Computed values

With r²SCAN, we obtain for Sr6Y2Al4O15 (C2) an isochoric specific heat at 298 K of 0.498 J/(g K).